crystal  case  theory  shortest O–Hf bond length [Å]  largest bonded O–Hf distance [Å]  r(O_surf–C_ads) [Å]
pristine monoclinic HfO$_2$(-111)  surface O atom (bonded to 2 Hf, and to C of the adsorbate; 0.1 Å above the adsorbate-free surface's top heavy atom) beside intact adsorbed CoCp(CO)2, surface coverage 0.76 nm⁻²  r2SCAN+rVV10  2.12  2.34  1.34